Computed values

formula & space group & case & functional & remark & isotropic ¹¹⁵In hyperfine coupling a [MHz] & axial ¹¹⁵In hyperfine coupling b (A∥ = a + 2b) [MHz] \\
\hline
bixbyite In2O3 & Ia-3 & W on In's site next to a vacancy of In, charge +1, spin 1/2, on the In site with 6 O at a mean 2.18 Å and the In site with 6 O at a mean 2.19 Å, about C1 symmetry, nucleus: In with 6 O at 2.07 to 2.30 Å, 2.3 Å from the atom with the most spin & r2SCAN on HSE06 geometries & this charge is never the stable one; the isotropic part lacks core polarization & -167 & -2.39 \\